Simulation summary

| crystal | space group | functional | S-wave velocity of the polycrystalline material [km s⁻¹] | Debye temperature derived from elastic moduli [K] |
|---|---|---|---|---|
| CdHg3SeS3 | R3m | PET-MAD-S 1.6 (machine-learned potential) | 1.365 | 153.4 |